| Compound | Case | Functional | Remark | Shortest bond from adsorbate C to surface Si [Å] |
|---|---|---|---|---|
| phenol adsorbed on bare NiSi(010), in the setting Pnma, whose b is the shortest axis | undissociated, 0.89 molecules/nm² | rev-vdW-DF2 | may include a relaxation of the slab itself; the thin slab distorts; the surface is metastable, as it has a lower form | 1.98 |